First-principles data

Mg3(AsO4)2 (space group P21/c)
functional: r²SCAN shifted to the HSE06 gap
photon energy hν at the 1 per micron onset of direct absorption: 6.32 eV
calculated onset energy in excess of the band gap E_g: 0.35 eV
photon energy hν at the 10 per micron onset of direct absorption: 6.89 eV
absorption coefficient at 589 nm from direct transitions: 0.00 per μm
ideal solar conversion efficiency of a 0.5 micron thick PV cell without phonon-assisted absorption: 0.0 %

Rb2KPu3O12 (space group R-3m)
functional: r²SCAN shifted to the HSE06 gap
n(0): 2.15
electronic part of the relative permittivity (ε_el): 4.62
optical constant n at 589 nm: 2.33
birefringence Δn at long wavelengths: 0.190
birefringence at 589 nm: 0.361
photon energy hν at the 1 per micron onset of direct absorption: 2.91 eV

Ba8PdAu2In (space group P2/m)
functional: DFT (r2SCAN)
In 5s orbital occupancy per atom: 1.8
occupied In 5s band center relative to the Fermi level: -5.08 eV
In 5p orbital occupancy per atom: 3.3
occupied In 5p band center relative to the Fermi level: -0.85 eV

NaLi2AcAs2 (space group P-3m1)
functional: hybrid DFT (HSE06)
calculated band gap: 1.29 eV